First-principles data

## Mg2Be3SSe4 [R3m]
DFT-PBEsol results
calculated lowest direct band-gap energy E_dir: 2.467 eV